* bare Ge(001)-2×1 surface, neutral S atom on Ge's site, periodic surface cell, 1.28 nm²: RPBE//r2SCAN+rVV10 (remark: r2SCAN+rVV10 missed its lab check; may include the trapping of the dopant's carrier) segregation energy from the ninth atomic layer to the top atomic layer (negative if favourable) -2.55 eV, segregation energy from the ninth atomic layer to the second atomic layer (negative if favourable) -1.14 eV, segregation energy from the ninth atomic layer to the third atomic layer (between the dimer rows) (negative if favourable) -0.39 eV, segregation energy from the ninth atomic layer to the third atomic layer (under a dimer row) (negative if favourable) -0.88 eV, segregation energy from the ninth atomic layer to the sixth atomic layer (negative if favourable) -0.11 eV
* bare Si(001)-(2×1) surface, biaxial strain −3.0%, neutral Ga atom on Si's site, periodic surface cell, 2.22 nm²: RPBE//r2SCAN+rVV10 (remark: r2SCAN+rVV10 missed its lab check; may include the trapping of the dopant's carrier) segregation energy from the ninth atomic layer to the top atomic layer (negative if favourable) -0.81 eV, segregation energy from the ninth atomic layer to the second atomic layer (negative if favourable) -0.29 eV, segregation energy from the ninth atomic layer to the third atomic layer (between the dimer rows) (negative if favourable) -0.28 eV, segregation energy from the ninth atomic layer to the third atomic layer (under a dimer row) (negative if favourable) -0.29 eV, segregation energy from the ninth atomic layer to the fourth atomic layer (between the dimer rows) (negative if favourable) -0.17 eV, segregation energy from the ninth atomic layer to the fourth atomic layer (under a dimer row) (negative if favourable) 0.02 eV
* bare Ge(001)-(2×1) surface, biaxial strain −3.0%, neutral Pb atom on Ge's site, periodic surface cell, 1.20 nm²: rev-vdW-DF2//r2SCAN+rVV10 (remark: r2SCAN+rVV10 missed its lab check) segregation energy from the ninth atomic layer to the top atomic layer (negative if favourable) -1.34 eV, segregation energy from the ninth atomic layer to the third atomic layer (between the dimer rows) (negative if favourable) -0.34 eV, segregation energy from the ninth atomic layer to the fourth atomic layer (between the dimer rows) (negative if favourable) -0.16 eV, segregation energy from the ninth atomic layer to the sixth atomic layer (negative if favourable) -0.09 eV
* hydrogen-terminated Ge(001)-2×1 surface, neutral Se atom on Ge's site, periodic surface cell, 1.28 nm²: r2SCAN+rVV10 (remark: this method missed its lab check; includes a rearrangement of the surface) segregation energy from the ninth atomic layer to the top atomic layer (negative if favourable) -0.93 eV, segregation energy from the ninth atomic layer to the third atomic layer (under a dimer row) (negative if favourable) -0.65 eV
* bare Si(001)-(2×1) surface, biaxial strain +3.0%, neutral Bi atom on Si's site, periodic surface cell, 2.51 nm²: r2SCAN+rVV10 (remark: this method missed its lab check; a bare dimer is flat rather than buckled in some state; a structure isn't fully relaxed; on this stretched face a flat dimer may be lower; the reference has a trapped carrier, so it depends on that one's depth) segregation energy from the ninth atomic layer to the top atomic layer (negative if favourable) -2.01 eV